Relaxed structures from a DFT study of interstitial H at the (110) twin boundary in monoclinic HfO2

They can include metastable forms and reference structures, such as a clean host or a free molecule. Learned potentials proposed many of the starting structures, and made any amorphous part.

A periodic cell (HHf108O216, charge +1), relaxed in r2SCAN:
325
Lattice="9.7484 7.2311 0 -6.1364 7.2311 0 0 0 32.7046" pbc="T T T"
O -2.305 8.113 0.019
O 2.995 8.105 0.02
O 8.281 8.113 0.015
Hf -3.936 6.679 0.056
Hf 1.367 6.678 0.066
Hf 6.658 6.677 0.055
O 1.144 1.13 0.355
O 0.308 8.359 0.352
O 5.599 8.356 0.358
O -0.124 6.224 1.717
O 5.173 6.219 1.723
O -2.788 6.29 1.717
O 2.51 6.301 1.74
O 7.803 6.294 1.72
O 4.326 13.457 1.704
Hf -0.447 0.756 1.815
Hf -1.279 7.985 1.813
Hf 4.019 7.991 1.819
O 2.276 3.234 1.87
O 1.44 10.467 1.867
O 6.727 10.471 1.87
Hf -1.4 4.563 2.04
Hf 3.89 4.561 2.026
Hf 3.057 11.798 2.039
O -0.347 2.82 2.139
O -1.182 10.057 2.144
O 4.1 10.052 2.145
O 1.172 1.014 3.221
O 0.367 8.252 3.209
O 5.641 8.261 3.21
Hf -3.992 6.492 3.436
Hf 6.594 6.498 3.439
Hf 1.304 6.484 3.461
Hf 1.251 3.019 3.6
Hf 0.429 10.258 3.588
Hf 5.716 10.268 3.607
O 3.06 7.727 3.708
O -2.274 7.76 3.659
O 8.3 7.759 3.671
O -2.579 4.745 3.845
O 0.057 4.768 3.814
O 5.333 4.767 3.832
O 1.863 11.98 3.845
O 4.501 12.013 3.805
O 2.717 4.727 3.852
O -0.113 2.555 5.301
O 2.549 2.585 5.258
O -0.939 9.744 5.282
O 1.7 9.843 5.264
O 4.333 9.825 5.292
O 6.984 9.839 5.266
Hf 3.994 4.182 5.438
O -3.925 6.858 5.449
Hf -1.319 4.318 5.511
O 1.365 6.897 5.462
O 6.592 6.887 5.45
Hf 3.135 11.597 5.513
Hf -2.221 8.075 5.679
Hf 8.36 8.132 5.678
Hf 3.03 8.234 5.665
O -1.281 6.318 5.968
O 3.155 13.581 5.973
O 3.855 6.256 6.112
O 5.689 4.577 6.725
O 0.407 4.58 6.755
H 3.294 5.918 6.838
O 4.855 11.819 6.761
Hf 1.33 2.793 7.04
Hf 5.783 10.03 7.038
Hf 0.487 10.032 7.061
Hf -4.862 6.593 7.242
Hf 0.414 6.589 7.239
O -2.238 4.012 7.306
O 3.057 4.056 7.277
Hf 5.785 6.578 7.282
O 2.212 11.255 7.304
O 0.063 1.13 7.431
O 4.52 8.324 7.375
O -0.786 8.354 7.428
O -3.429 8.305 7.473
O 1.864 8.324 7.484
O 7.166 8.297 7.484
O -3.582 6.148 8.877
O -0.936 6.104 8.923
O 1.725 6.15 8.855
O 4.36 6.099 8.896
O 7.017 6.143 8.885
O 3.52 13.338 8.926
O 1.38 3.197 9.043
O 0.526 10.441 9.049
O 5.824 10.421 9.044
Hf -2.153 7.869 9.128
Hf 3.148 7.881 9.134
Hf 8.454 7.881 9.137
Hf -2.203 4.431 9.319
Hf 3.095 4.421 9.331
Hf 2.263 11.663 9.327
O -1.266 2.649 9.591
O -2.111 9.877 9.579
O 3.188 9.877 9.58
O 0.402 0.887 10.405
O -0.443 8.117 10.397
O 4.854 8.11 10.389
Hf -4.79 6.335 10.683
Hf 0.503 6.336 10.678
Hf 5.8 6.334 10.698
Hf 0.451 2.898 10.848
Hf 4.908 10.125 10.848
O -3.098 7.596 10.899
O 2.199 7.591 10.892
O 7.493 7.592 10.9
Hf -0.394 10.123 10.851
O -0.753 4.662 11.049
O 4.537 4.662 11.043
O 3.701 11.886 11.048
O -3.404 4.607 11.084
O 1.893 4.613 11.08
O 1.052 11.842 11.086
O -0.921 2.465 12.542
O 1.709 2.486 12.513
O -1.764 9.698 12.54
O 0.867 9.711 12.511
O 3.532 9.692 12.538
O 6.163 9.708 12.51
Hf -2.133 4.2 12.743
Hf 3.159 4.2 12.749
O -4.704 6.663 12.697
O 0.588 6.666 12.689
O 5.884 6.664 12.698
Hf 2.321 11.43 12.746
Hf -3.006 7.961 12.906
Hf 2.289 7.961 12.905
Hf 7.589 7.963 12.908
O -2.026 6.21 13.114
O 3.269 6.211 13.112
O 2.428 13.44 13.114
Hf 0.533 2.668 14.318
O -0.553 4.392 14.261
O 4.741 4.392 14.261
Hf -0.308 9.898 14.318
Hf 4.988 9.897 14.316
O 3.901 11.621 14.26
O -3.169 4.019 14.472
O 2.124 4.024 14.475
Hf -0.422 6.466 14.534
Hf 4.871 6.466 14.54
O 1.283 11.251 14.473
Hf 4.032 13.696 14.535
O -0.735 0.999 14.631
O -4.212 8.168 14.614
O -1.577 8.231 14.63
O 1.083 8.165 14.611
O 3.717 8.231 14.631
O 6.379 8.166 14.614
O -2.022 6.109 15.991
O 3.272 6.11 15.993
O 2.432 13.34 15.992
O -4.708 6.381 16.342
O 0.585 6.383 16.342
O 5.881 6.381 16.344
Hf -3.069 7.793 16.279
Hf 2.224 7.794 16.279
Hf 7.521 7.793 16.28
O 1.005 2.77 16.362
Hf -2.65 4.179 16.437
Hf 2.644 4.179 16.439
O 0.164 9.999 16.361
O 5.458 10.001 16.361
Hf 1.803 11.41 16.438
O -1.602 2.495 16.7
O -2.443 9.726 16.7
O 2.851 9.726 16.701
O -3.793 4.553 18.093
O -1.157 4.616 18.066
O 1.502 4.554 18.094
O 4.138 4.616 18.066
O 0.66 11.784 18.094
O 3.296 11.847 18.066
Hf -0.001 2.85 18.18
O -3.597 7.641 18.234
O 1.698 7.641 18.234
O 6.993 7.641 18.235
Hf -0.843 10.081 18.18
Hf 4.453 10.081 18.18
O -0.14 0.774 18.422
Hf -5.183 6.283 18.402
Hf 0.111 6.283 18.402
Hf 5.406 6.282 18.404
O -0.981 8.005 18.424
O 4.314 8.005 18.424
O -1.603 2.595 19.583
O -2.444 9.826 19.583
O 2.851 9.826 19.583
Hf -2.583 4.347 19.806
Hf 2.712 4.347 19.807
Hf 1.871 11.578 19.807
O 1.014 3.048 20.008
Hf -2.551 7.816 19.968
Hf 2.744 7.816 19.968
Hf 8.039 7.816 19.968
O 0.173 10.279 20.008
O 5.468 10.28 20.008
O -3.999 6.099 20.193
O -1.334 6.084 20.153
O 1.295 6.099 20.194
O 3.961 6.084 20.154
O 6.591 6.099 20.194
O 3.119 13.315 20.153
O -0.325 1.049 21.65
O -3.815 8.231 21.618
O 1.48 8.232 21.618
O 6.775 8.232 21.618
O -1.167 8.28 21.65
O 4.128 8.28 21.65
O -2.668 3.985 21.806
O 2.627 3.985 21.806
O 1.785 11.216 21.806
Hf -5.254 6.515 21.869
Hf 0.041 6.515 21.87
Hf 5.335 6.515 21.87
Hf 0.935 2.722 22.032
Hf 0.094 9.953 22.032
Hf 5.389 9.954 22.032
O -0.013 4.503 22.296
O 5.282 4.503 22.296
O 4.441 11.735 22.296
O -1.676 6.267 23.115
O 3.62 6.267 23.115
O 2.778 13.498 23.115
Hf -2.605 8.055 23.385
Hf 2.69 8.055 23.385
Hf 7.985 8.056 23.384
Hf -1.708 4.261 23.578
Hf 3.587 4.261 23.578
Hf 2.745 11.492 23.578
O -4.324 6.819 23.658
O 0.971 6.819 23.658
O 6.266 6.819 23.658
O -0.492 2.495 23.783
O 2.156 2.54 23.823
O -1.334 9.726 23.783
O 3.961 9.726 23.783
O 1.314 9.771 23.823
O 6.609 9.771 23.823
O -2.976 4.699 25.233
O 2.319 4.698 25.232
O 1.478 11.929 25.233
O -0.328 4.743 25.276
O 4.966 4.743 25.276
O 4.125 11.974 25.277
O -2.633 7.652 25.399
O 2.662 7.652 25.399
O 7.957 7.652 25.399
Hf 0.887 2.977 25.472
Hf 0.046 10.208 25.471
Hf 5.341 10.208 25.472
Hf -4.352 6.415 25.667
Hf 0.943 6.415 25.668
Hf 6.238 6.414 25.667
O 0.854 0.971 25.942
O 0.012 8.202 25.942
O 5.307 8.202 25.942
O -0.8 2.737 26.771
O -1.642 9.968 26.771
O 3.653 9.967 26.772
Hf -1.754 4.516 27.019
Hf 3.541 4.516 27.018
Hf 2.7 11.747 27.019
O 1.855 3.245 27.245
Hf -1.702 7.954 27.184
Hf 3.593 7.954 27.184
Hf 8.888 7.954 27.183
O 1.014 10.476 27.244
O 6.309 10.476 27.244
O -3.144 6.238 27.438
O -0.496 6.19 27.409
O 2.151 6.237 27.438
O 4.799 6.189 27.409
O 7.446 6.236 27.437
O 3.957 13.421 27.409
O 0.514 1.145 28.909
O -2.955 8.365 28.867
O -0.327 8.377 28.909
O 2.34 8.362 28.867
O 4.967 8.375 28.909
O 7.634 8.362 28.865
O -1.845 4.202 29.049
O 3.45 4.203 29.049
O 2.608 11.434 29.049
Hf -4.403 6.651 29.085
Hf 0.892 6.651 29.087
Hf 6.187 6.651 29.084
Hf 1.758 2.892 29.239
Hf 0.917 10.122 29.238
Hf 6.211 10.123 29.238
O 0.771 4.64 29.466
O 6.065 4.64 29.465
O 5.224 11.871 29.465
O -0.667 6.469 30.667
O 4.632 6.47 30.673
Hf -1.778 8.183 30.658
Hf 3.516 8.182 30.659
Hf 8.811 8.183 30.657
O 3.792 13.702 30.674
O -3.348 6.81 30.82
O 1.944 6.811 30.824
O 7.244 6.806 30.819
O 2.969 2.682 30.947
Hf -0.824 4.387 30.873
Hf 4.471 4.386 30.87
O 2.128 9.909 30.944
O 7.422 9.91 30.943
Hf 3.632 11.617 30.873
O 0.33 2.621 30.983
O -0.511 9.853 30.983
O 4.784 9.851 30.984
O 0.786 4.734 32.35
O 5.243 11.962 32.347
O 6.078 4.73 32.352
Hf 1.82 3.041 32.599
Hf 0.985 10.273 32.596
Hf 6.281 10.273 32.6
O -1.814 4.426 32.7
O 3.472 4.44 32.699
O 2.637 11.662 32.699

A periodic cell (HHf108O216, charge +1), relaxed in r2SCAN:
325
Lattice="9.7484 7.2311 0 -6.1364 7.2311 0 0 0 32.7046" pbc="T T T"
O -2.27 8.078 0.01
O 3.023 8.08 0.01
O 8.319 8.08 0.008
Hf -3.909 6.669 0.074
Hf 1.384 6.67 0.075
Hf 6.678 6.67 0.073
O 1.179 1.122 0.36
O 0.337 8.354 0.362
O 5.632 8.354 0.361
O -0.109 6.232 1.723
O 5.186 6.232 1.722
O -2.769 6.297 1.742
O 2.526 6.295 1.74
O 7.82 6.297 1.739
O 4.346 13.463 1.722
Hf -0.42 0.765 1.812
Hf -1.263 7.997 1.819
Hf 4.031 7.998 1.818
O 2.327 3.208 1.877
O 1.483 10.444 1.881
O 6.779 10.443 1.879
Hf -1.377 4.565 2.035
Hf 3.918 4.564 2.035
Hf 3.075 11.797 2.036
O -0.29 2.84 2.091
O -1.133 10.071 2.091
O 4.162 10.074 2.092
O 1.182 1.021 3.241
O 0.341 8.253 3.239
O 5.635 8.254 3.239
Hf -3.974 6.502 3.448
Hf 1.32 6.502 3.447
Hf 6.611 6.5 3.445
Hf 1.292 3.031 3.604
Hf 0.448 10.263 3.61
Hf 5.742 10.265 3.607
O -2.273 7.797 3.664
O 3.019 7.8 3.656
O 8.316 7.799 3.655
O 2.742 4.746 3.84
O -2.553 4.752 3.842
O 0.079 4.765 3.812
O 5.372 4.767 3.81
O 1.9 11.986 3.842
O 4.531 12.002 3.814
O -0.086 2.57 5.31
O 2.558 2.619 5.273
O -0.932 9.801 5.304
O 4.362 9.808 5.305
O 1.719 9.856 5.269
O 7.011 9.852 5.267
Hf -1.291 4.34 5.502
Hf 4 4.334 5.504
O -3.884 6.872 5.461
O 1.413 6.868 5.454
O 6.707 6.871 5.453
Hf 3.155 11.569 5.505
Hf -2.188 8.127 5.675
Hf 3.105 8.128 5.67
Hf 8.399 8.129 5.655
O 4.049 6.345 5.948
O -1.243 6.346 5.956
O 3.209 13.585 5.965
O 0.426 4.586 6.773
O 5.717 4.583 6.762
O 4.875 11.817 6.773
Hf 1.356 2.811 7.022
Hf 0.518 10.032 7.033
Hf 5.801 10.031 7.026
Hf -4.833 6.583 7.22
Hf 0.468 6.594 7.225
Hf 5.746 6.582 7.216
O -2.211 4.022 7.304
O 3.071 4.035 7.31
O 2.239 11.273 7.309
O -0.749 8.36 7.43
O 4.544 8.356 7.427
O 0.092 1.133 7.457
O -3.41 8.314 7.498
O 1.897 8.315 7.476
O 7.182 8.32 7.468
O -3.549 6.139 8.869
O -0.899 6.109 8.925
O 4.388 6.102 8.922
O 1.744 6.158 8.88
O 7.033 6.166 8.869
O 5.852 10.44 9.049
O 0.553 10.452 9.047
O 3.543 13.371 8.978
O 1.394 3.176 9.075
Hf -2.099 7.874 9.114
Hf 3.177 7.87 9.111
Hf 8.415 7.885 9.071
Hf -2.172 4.431 9.292
Hf 3.121 4.439 9.313
Hf 2.28 11.665 9.315
H 1.158 1.314 9.514
O -1.238 2.654 9.629
O -2.092 9.883 9.598
O 3.208 9.875 9.592
O 0.597 0.976 10.24
O -0.403 8.146 10.384
O 4.91 8.113 10.378
Hf -4.714 6.229 10.689
Hf 5.84 6.332 10.676
Hf 0.537 6.388 10.674
Hf -0.365 10.145 10.842
Hf 4.929 10.097 10.841
Hf 0.457 3.05 10.915
O -3.048 7.565 10.892
O 2.242 7.604 10.905
O 7.608 7.575 10.903
O -3.385 4.62 11.089
O 1.903 4.647 11.095
O -0.746 4.72 11.07
O 4.565 4.678 11.052
O 1.08 11.855 11.087
O 3.731 11.87 11.061
O -0.881 2.464 12.521
O 1.735 2.504 12.5
O -1.741 9.694 12.539
O 0.896 9.717 12.507
O 3.563 9.681 12.548
O 6.202 9.713 12.508
O -4.745 6.738 12.645
O 0.588 6.705 12.694
O 5.9 6.706 12.682
Hf 2.348 11.426 12.746
Hf -2.113 4.205 12.764
Hf 3.202 4.214 12.752
Hf -2.988 7.979 12.893
Hf 2.308 7.971 12.918
Hf 7.606 7.965 12.915
O -2.052 6.211 13.146
O 3.279 6.217 13.133
O 2.422 13.433 13.145
O -0.501 4.406 14.206
O 4.801 4.412 14.211
O 3.966 11.643 14.204
Hf 0.561 2.67 14.325
Hf -0.285 9.9 14.312
Hf 5.007 9.896 14.313
O -3.124 3.995 14.486
O 2.177 3.998 14.482
Hf -0.404 6.478 14.54
Hf 4.9 6.476 14.538
O 1.337 11.223 14.482
Hf 4.045 13.703 14.534
O -0.721 1.012 14.632
O -4.194 8.163 14.615
O -1.559 8.239 14.637
O 1.104 8.173 14.639
O 6.398 8.169 14.636
O 3.739 8.237 14.65
O -1.99 6.104 16.003
O 3.311 6.101 16
O 2.468 13.337 15.997
O 0.625 6.344 16.332
O 5.924 6.344 16.336
O -4.675 6.352 16.331
Hf -3.05 7.785 16.29
Hf 2.253 7.783 16.3
Hf 7.544 7.785 16.301
O 0.973 2.796 16.356
O 0.123 10.041 16.356
O 5.42 10.036 16.357
Hf -2.675 4.192 16.462
Hf 2.627 4.193 16.459
Hf 1.778 11.424 16.457
O -1.633 2.503 16.706
O -2.477 9.731 16.707
O 2.815 9.734 16.71
O 1.479 4.549 18.112
O -3.817 4.553 18.114
O -1.178 4.608 18.075
O 4.117 4.609 18.075
O 0.637 11.784 18.116
O 3.276 11.842 18.074
Hf -0.024 2.844 18.185
O -3.64 7.658 18.233
O 1.652 7.658 18.237
O 6.945 7.663 18.239
Hf -0.865 10.075 18.183
Hf 4.428 10.076 18.182
O -0.193 0.758 18.373
Hf -5.206 6.28 18.396
Hf 0.088 6.279 18.396
Hf 5.384 6.279 18.398
O -1.03 7.99 18.379
O 4.259 7.989 18.372
O -1.615 2.591 19.593
O -2.458 9.822 19.592
O 2.838 9.822 19.593
Hf -2.606 4.339 19.819
Hf 2.689 4.338 19.818
Hf 1.848 11.57 19.818
O 0.999 3.024 20.006
Hf -2.583 7.811 19.969
Hf 2.712 7.811 19.97
Hf 8.007 7.811 19.971
O 0.158 10.256 20.007
O 5.453 10.255 20.006
O -1.363 6.087 20.146
O 3.932 6.088 20.146
O 3.091 13.32 20.145
O -4.03 6.101 20.188
O 1.265 6.098 20.188
O 6.56 6.1 20.189
O -0.352 1.041 21.647
O -3.84 8.225 21.618
O 1.455 8.224 21.618
O 6.75 8.225 21.619
O -1.193 8.271 21.647
O 4.102 8.271 21.647
O -2.705 3.987 21.812
O 2.59 3.987 21.812
O 1.749 11.219 21.812
Hf -5.282 6.508 21.872
Hf 0.012 6.507 21.872
Hf 5.307 6.508 21.873
Hf 0.906 2.714 22.037
Hf 0.065 9.945 22.036
Hf 5.359 9.945 22.037
O -0.049 4.493 22.282
O 5.246 4.493 22.282
O 4.404 11.725 22.282
O -1.701 6.26 23.114
O 3.594 6.26 23.114
O 2.752 13.491 23.114
Hf -2.632 8.047 23.388
Hf 2.663 8.047 23.389
Hf 7.958 8.047 23.389
Hf -1.735 4.253 23.584
Hf 3.56 4.253 23.584
Hf 2.719 11.485 23.584
O -4.35 6.809 23.657
O 0.944 6.809 23.657
O 6.239 6.809 23.657
O -0.519 2.488 23.779
O 2.128 2.532 23.823
O -1.361 9.719 23.779
O 3.934 9.719 23.779
O 1.287 9.763 23.823
O 6.582 9.763 23.823
O -3.003 4.691 25.233
O 2.292 4.691 25.233
O 1.451 11.922 25.233
O -0.355 4.736 25.273
O 4.94 4.736 25.273
O 4.099 11.967 25.273
O -2.659 7.643 25.398
O 2.635 7.643 25.398
O 7.93 7.643 25.398
Hf 0.861 2.97 25.478
Hf 0.02 10.201 25.478
Hf 5.315 10.201 25.478
Hf -4.379 6.406 25.671
Hf 0.916 6.406 25.671
Hf 6.211 6.406 25.672
O 0.828 0.964 25.94
O -0.013 8.195 25.941
O 5.282 8.195 25.941
O -0.835 2.727 26.759
O -1.676 9.958 26.759
O 3.619 9.958 26.759
Hf -1.782 4.508 27.024
Hf 3.513 4.508 27.024
Hf 2.671 11.739 27.024
Hf -1.729 7.947 27.186
Hf 3.566 7.947 27.187
Hf 8.861 7.947 27.186
O 1.821 3.246 27.25
O 0.979 10.477 27.251
O 6.274 10.477 27.25
O -3.168 6.23 27.438
O -0.521 6.182 27.406
O 2.127 6.231 27.438
O 4.773 6.182 27.406
O 7.421 6.23 27.439
O 3.932 13.413 27.406
O 0.488 1.147 28.902
O -2.984 8.363 28.863
O -0.354 8.378 28.902
O 2.311 8.363 28.863
O 4.941 8.378 28.902
O 7.606 8.363 28.862
O -1.86 4.181 29.048
O 3.435 4.181 29.048
O 2.593 11.412 29.048
Hf -4.432 6.646 29.088
Hf 0.863 6.647 29.089
Hf 6.157 6.647 29.088
Hf 1.737 2.883 29.25
Hf 6.19 10.115 29.25
Hf 0.895 10.114 29.25
O 0.757 4.636 29.474
O 6.052 4.636 29.474
O 5.21 11.867 29.474
O -0.709 6.456 30.63
O 4.586 6.457 30.631
O 3.744 13.688 30.629
Hf -1.799 8.179 30.654
Hf 3.495 8.18 30.654
Hf 8.79 8.18 30.652
O -3.388 6.823 30.823
O 1.907 6.823 30.823
O 7.202 6.823 30.823
Hf -0.845 4.381 30.876
Hf 4.45 4.381 30.876
Hf 3.608 11.612 30.877
O 0.312 2.615 30.991
O 2.947 2.677 30.963
O -0.53 9.846 30.991
O 4.765 9.846 30.991
O 2.106 9.909 30.964
O 7.401 9.909 30.964
O 0.756 4.737 32.356
O 6.051 4.737 32.357
O 5.21 11.968 32.355
Hf 1.805 3.053 32.618
Hf 0.963 10.284 32.62
Hf 6.258 10.284 32.619
O -1.852 4.465 32.695
O 3.444 4.463 32.695
O 2.603 11.694 32.696

A periodic cell (HHf108O216, charge +1), relaxed in r2SCAN:
325
Lattice="9.7484 7.2311 0 -6.1364 7.2311 0 0 0 32.7046" pbc="T T T"
O -2.282 8.093 0.011
O 3.014 8.096 0.007
O 8.31 8.094 0.011
Hf -3.913 6.67 0.066
Hf 1.377 6.674 0.058
Hf 6.678 6.671 0.063
O 1.168 1.12 0.356
O 0.326 8.356 0.35
O 5.626 8.352 0.355
O -0.112 6.229 1.719
O 5.188 6.227 1.72
O -2.772 6.296 1.735
O 2.523 6.3 1.718
O 7.823 6.295 1.728
O 4.345 13.462 1.722
Hf -0.424 0.763 1.814
Hf -1.266 7.995 1.809
Hf 4.03 7.995 1.811
O 2.313 3.211 1.867
O 1.481 10.444 1.869
O 6.767 10.454 1.879
Hf -1.379 4.562 2.037
Hf 3.915 4.561 1.988
Hf 3.078 11.793 2.033
O -0.305 2.832 2.111
O -1.141 10.069 2.102
O 4.149 10.063 2.107
O 1.185 1.022 3.24
O 0.356 8.252 3.215
O 5.644 8.254 3.223
Hf -3.977 6.497 3.446
Hf 1.321 6.498 3.438
Hf 6.621 6.508 3.437
Hf 1.29 3.028 3.606
Hf 0.462 10.248 3.598
Hf 5.742 10.26 3.613
O -2.271 7.795 3.658
O 3.04 7.765 3.664
O 8.314 7.783 3.66
O 0.086 4.762 3.813
O 2.75 4.755 3.804
O 5.374 4.765 3.81
O 1.899 11.975 3.837
O 4.534 11.998 3.81
O -2.547 4.753 3.85
O -0.097 2.557 5.315
O 2.556 2.668 5.295
O -0.929 9.79 5.28
O 1.73 9.836 5.257
O 4.365 9.79 5.304
O 7.014 9.846 5.263
Hf 4.045 4.348 5.395
O 1.386 6.888 5.443
O 6.67 6.867 5.45
Hf -1.288 4.331 5.505
O -3.892 6.882 5.457
Hf 3.163 11.559 5.503
Hf -2.191 8.113 5.665
Hf 3.1 8.115 5.674
Hf 8.379 8.113 5.674
O -1.246 6.336 5.968
O 3.991 6.291 6
O 3.198 13.568 5.955
O 0.502 4.588 6.745
O 5.727 4.57 6.736
O 4.891 11.811 6.751
Hf 1.295 2.747 7.046
Hf 0.536 10.023 7.025
Hf 5.811 10.015 7.034
Hf -4.845 6.57 7.229
Hf 0.455 6.594 7.229
Hf 5.743 6.568 7.237
O -2.195 4.014 7.305
O 2.245 11.251 7.304
O 0.071 1.117 7.434
O 3.229 3.882 7.382
O 4.534 8.336 7.42
O -0.773 8.378 7.424
O -3.413 8.336 7.478
O 1.882 8.298 7.478
O 7.176 8.298 7.473
H 3.789 3.15 7.708
O -0.924 6.118 8.919
O 1.732 6.128 8.881
O 4.365 6.096 8.946
O 7.012 6.146 8.88
O -3.567 6.157 8.874
O 3.527 13.337 8.919
O 0.539 10.431 9.041
O 5.834 10.435 9.041
O 1.386 3.235 9.055
Hf -2.145 7.866 9.132
Hf 3.162 7.886 9.127
Hf 8.441 7.866 9.131
Hf -2.193 4.432 9.317
Hf 2.257 11.666 9.319
Hf 3.071 4.51 9.472
O -1.267 2.642 9.589
O -2.107 9.914 9.55
O 3.188 9.879 9.59
O 0.399 0.887 10.4
O -0.452 8.131 10.403
O 4.861 8.124 10.398
Hf -4.789 6.337 10.679
Hf 5.807 6.347 10.69
Hf 0.485 6.353 10.691
Hf 0.44 2.889 10.848
Hf -0.389 10.137 10.841
Hf 4.908 10.134 10.844
O -3.1 7.612 10.895
O 2.201 7.583 10.894
O 7.494 7.594 10.903
O -0.758 4.664 11.042
O 3.695 11.895 11.047
O -3.405 4.617 11.082
O 1.872 4.629 11.144
O 4.521 4.668 11.079
O 1.04 11.845 11.085
O -0.926 2.466 12.543
O 1.705 2.485 12.524
O -1.764 9.699 12.544
O 0.867 9.713 12.505
O 3.53 9.696 12.54
O 6.161 9.715 12.511
Hf -2.139 4.203 12.744
O -4.709 6.669 12.692
O 0.573 6.685 12.694
O 5.878 6.669 12.702
Hf 2.318 11.432 12.743
Hf 3.16 4.195 12.798
Hf -3.011 7.964 12.909
Hf 2.288 7.966 12.906
Hf 7.581 7.965 12.913
O -2.032 6.213 13.113
O 3.258 6.21 13.131
O 2.422 13.442 13.116
Hf 0.523 2.666 14.325
O -0.555 4.396 14.257
O 4.736 4.39 14.277
Hf -0.306 9.894 14.316
Hf 4.983 9.901 14.316
O 3.899 11.625 14.256
O -3.172 4.022 14.473
O 2.109 4.026 14.497
Hf -0.43 6.468 14.54
Hf 4.868 6.473 14.545
O 1.281 11.25 14.472
Hf 4.028 13.697 14.536
O -0.741 1 14.634
O -4.218 8.167 14.618
O -1.584 8.234 14.634
O 1.081 8.17 14.615
O 3.714 8.235 14.635
O 6.374 8.17 14.621
O -2.028 6.111 15.994
O 3.27 6.112 16.003
O 2.427 13.34 15.993
O -4.714 6.379 16.343
O 0.58 6.383 16.345
O 5.88 6.379 16.346
Hf -3.077 7.794 16.285
Hf 2.219 7.794 16.285
Hf 7.518 7.792 16.286
O 0.997 2.765 16.371
Hf -2.661 4.182 16.441
O 0.154 10.002 16.362
O 5.446 10.008 16.361
Hf 1.793 11.412 16.441
Hf 2.637 4.182 16.456
O -1.612 2.498 16.699
O -2.453 9.727 16.707
O 2.84 9.728 16.703
O -3.803 4.555 18.098
O -1.167 4.616 18.068
O 1.491 4.556 18.102
O 4.129 4.615 18.072
O 0.651 11.785 18.096
O 3.286 11.847 18.068
Hf -0.012 2.849 18.185
O -3.612 7.645 18.238
O 1.683 7.646 18.238
O 6.978 7.647 18.238
Hf -0.851 10.079 18.183
Hf 4.443 10.081 18.182
O -0.157 0.771 18.418
Hf -5.194 6.282 18.404
Hf 0.1 6.283 18.406
Hf 5.396 6.283 18.406
O -0.996 8.003 18.421
O 4.299 8.004 18.42
O -1.612 2.595 19.587
O -2.452 9.826 19.588
O 2.843 9.826 19.586
Hf -2.594 4.347 19.81
Hf 2.702 4.346 19.814
Hf 1.861 11.577 19.81
O 1.006 3.044 20.01
Hf -2.563 7.815 19.971
Hf 2.733 7.816 19.971
Hf 8.027 7.815 19.971
O 0.165 10.276 20.009
O 5.459 10.277 20.009
O -4.01 6.099 20.195
O -1.345 6.084 20.154
O 1.285 6.1 20.196
O 3.95 6.085 20.155
O 6.579 6.099 20.194
O 3.108 13.315 20.154
O -3.826 8.23 21.62
O 1.47 8.231 21.62
O 6.764 8.23 21.619
O -0.336 1.047 21.651
O -1.177 8.278 21.651
O 4.118 8.278 21.651
O -2.68 3.985 21.808
O 2.614 3.985 21.81
O 1.773 11.216 21.808
Hf -5.265 6.513 21.872
Hf 0.029 6.513 21.872
Hf 5.324 6.513 21.872
Hf 0.923 2.72 22.036
Hf 0.083 9.952 22.035
Hf 5.378 9.952 22.035
O -0.025 4.501 22.295
O 5.27 4.501 22.294
O 4.429 11.733 22.295
O -1.687 6.265 23.116
O 3.609 6.265 23.116
O 2.767 13.496 23.115
Hf -2.616 8.054 23.387
Hf 2.68 8.054 23.387
Hf 7.974 8.053 23.387
Hf -1.719 4.259 23.581
Hf 3.577 4.259 23.581
Hf 2.735 11.49 23.581
O -4.335 6.817 23.659
O 0.96 6.817 23.659
O 6.255 6.817 23.659
O -0.503 2.492 23.783
O 2.145 2.537 23.825
O -1.344 9.724 23.783
O 3.951 9.724 23.783
O 1.304 9.769 23.825
O 6.598 9.769 23.825
O -2.987 4.696 25.233
O 2.308 4.696 25.232
O 1.467 11.928 25.233
O -0.339 4.741 25.276
O 4.956 4.741 25.276
O 4.114 11.973 25.276
O -2.643 7.649 25.399
O 2.652 7.648 25.399
O 7.947 7.649 25.399
Hf 0.876 2.975 25.474
Hf 0.035 10.206 25.474
Hf 5.33 10.206 25.475
Hf -4.362 6.412 25.669
Hf 0.932 6.412 25.669
Hf 6.228 6.412 25.669
O 0.844 0.969 25.943
O 0.003 8.2 25.943
O 5.298 8.2 25.943
O -0.815 2.733 26.768
O -1.656 9.964 26.767
O 3.639 9.964 26.766
Hf -1.766 4.513 27.021
Hf 3.53 4.514 27.017
Hf 2.689 11.745 27.02
O 1.841 3.246 27.246
Hf -1.713 7.952 27.184
Hf 3.582 7.952 27.184
Hf 8.877 7.952 27.184
O 1 10.478 27.247
O 6.294 10.478 27.249
O -3.153 6.234 27.439
O -0.506 6.186 27.408
O 2.142 6.234 27.438
O 4.789 6.187 27.408
O 7.437 6.235 27.438
O 3.947 13.418 27.409
O 0.503 1.147 28.907
O -2.967 8.363 28.864
O -0.338 8.376 28.906
O 2.327 8.365 28.863
O 4.957 8.379 28.906
O 7.622 8.364 28.865
O 3.444 4.192 29.046
O 2.603 11.424 29.048
O -1.851 4.194 29.05
Hf -4.415 6.649 29.087
Hf 0.88 6.648 29.085
Hf 6.175 6.651 29.085
Hf 1.749 2.887 29.241
Hf 0.91 10.118 29.241
Hf 6.204 10.12 29.245
O 0.765 4.637 29.47
O 6.062 4.638 29.467
O 5.22 11.87 29.47
O 4.615 6.464 30.647
O 3.773 13.695 30.65
O -0.679 6.465 30.654
Hf -1.786 8.181 30.653
Hf 3.511 8.182 30.653
Hf 8.804 8.181 30.654
O -3.361 6.811 30.821
O 1.936 6.811 30.817
O 7.229 6.81 30.819
Hf -0.834 4.385 30.875
Hf 4.463 4.384 30.861
Hf 3.621 11.616 30.873
O 0.321 2.618 30.988
O 2.958 2.676 30.953
O -0.519 9.851 30.983
O 2.118 9.91 30.953
O 4.777 9.851 30.988
O 7.412 9.91 30.957
O 0.769 4.733 32.355
O 6.06 4.732 32.36
O 5.224 11.965 32.358
Hf 1.808 3.043 32.603
Hf 0.976 10.28 32.607
Hf 6.27 10.28 32.614
O -1.835 4.452 32.698
O 3.451 4.454 32.68
O 2.617 11.686 32.693
